Compound & Space group & System & Theory & Result \\
\hline
LaPt3P & P4mm & - & r²SCAN & electronic DOS in a window of about ±0.2 eV centered on the Fermi energy 0.577 states/eV per atom; orientationally averaged unscreened plasma frequency 3.878 eV; ω$_{p}$ (basal plane) 3.746 eV; bare c-axis plasma frequency ω$_{p}$,c 4.128 eV; mean ρ$_{0}$ × λ over crystal directions 15.68 10⁻¹⁶ Ω m²; in-plane ρλ product 16.00 10⁻¹⁶ Ω m² \\
CoNiCu & I4mm & - & AM05 & electronic DOS in a window of about ±0.2 eV centered on the Fermi energy 0.897 states/eV per atom; mean Fermi velocity ⟨v$_{F}$⟩ 3.150 10⁵ m/s; spin polarization ratio near the Fermi energy -64.83 %; largest local magnetic moment (spin contribution) 1.620 μB \\
Ti2Pt3 & C2/m & - & DFT-LDA & electronic DOS in a window of about ±0.2 eV centered on the Fermi energy 0.864 states/eV per atom \\
tetragonal CaCuO$_{2}$ & P4/mmm, #123 & biaxially strained by +3% in the (100) plane & r²SCAN & electronic DOS in a window of about ±0.2 eV centered on the Fermi energy 0.175 states/eV per atom; mean Fermi velocity ⟨v$_{F}$⟩ 6.780 10⁵ m/s; strain energy 14.25 meV atom⁻¹; average of the two in-plane principal stresses (tension taken as positive) 6.122 GPa \\
rhombohedral MgSn$_{5}$ & R32, #155 & - & GGA-PBEsol & electronic DOS in a window of about ±0.2 eV centered on the Fermi energy 0.513 states/eV per atom; orientationally averaged unscreened plasma frequency 7.638 eV; ω$_{p}$ (basal plane) 7.839 eV; bare c-axis plasma frequency ω$_{p}$,c 7.221 eV; mean ρ$_{0}$ × λ over crystal directions 9.430 10⁻¹⁶ Ω m²; in-plane ρλ product 9.145 10⁻¹⁶ Ω m² \\
rhombohedral Ti$_{2}$GaN & R3m, #160 & - & GGA-PBEsol & electronic DOS in a window of about ±0.2 eV centered on the Fermi energy 0.456 states/eV per atom; mean Fermi velocity ⟨v$_{F}$⟩ 3.396 10⁵ m/s; Voigt–Reuss–Hill shear modulus 117.8 GPa; modulus of elasticity (Hill average) 286.9 GPa; C$_{11}$ 328.2 GPa; C$_{12}$ 80.99 GPa \\
tetragonal Mo$_{3}$Ge & P4/mmm, #123 & - & optPBE-vdW & electronic DOS in a window of about ±0.2 eV centered on the Fermi energy 1.084 states/eV per atom; mean Fermi velocity ⟨v$_{F}$⟩ 3.728 10⁵ m/s \\
Zr2S & P63/mmc & - & GGA-PBEsol & electronic DOS in a window of about ±0.2 eV centered on the Fermi energy 0.432 states/eV per atom \\
orthorhombic Ni$_{5}$Al$_{3}$ & Cmmm, #65 & ε$_{biax}$ = +3% in the (010) plane, all other strains zero & r²SCAN & electronic DOS in a window of about ±0.2 eV centered on the Fermi energy 0.484 states/eV per atom; strain energy 24.46 meV atom⁻¹; average of the two in-plane principal stresses (tension taken as positive) 10.66 GPa \\
Au2Pd & I4/mmm & - & LDA (VWN)+SOC & electronic DOS in a window of about ±0.2 eV centered on the Fermi energy 0.314 states/eV per atom; mean Fermi velocity ⟨v$_{F}$⟩ 8.737 10⁵ m/s \\
L12 TiNi$_{3}$ & Pm-3m, #221 & - & HSE & electronic DOS in a window of about ±0.2 eV centered on the Fermi energy 0.268 states/eV per atom; mean Fermi velocity ⟨v$_{F}$⟩ 2.924 10⁵ m/s \\
orthorhombic TiIrCu & Cmcm, #63 & pressurized to 7.5 GPa & LDA (VWN) & electronic DOS in a window of about ±0.2 eV centered on the Fermi energy 0.524 states/eV per atom \\